First-principles data

rhodium telluride Rh3Te2 (Cmcm, #63), (110) face, another cut / r2SCAN meta-GGA / surface energy σ: 0.73 J m-2
NbMoO5Br (P21) / r2SCAN+rVV10 / magnetic moment per atom: 0.00 μB/atom
InP grown cation-first on GaIn3As4 that is strained by −1.2% / HSE06 with PBE spin-orbit shift and PBE potential alignment (remark: positive if it keeps its carrier in the second material) / offset between the valence band maxima: 0.399 eV / conduction band offset (CBO): 0.485 eV
Si: silicon with 2 As added and 3 Si removed, structure 9ec2f4 / PBEsol / E − E_start: -0.41 eV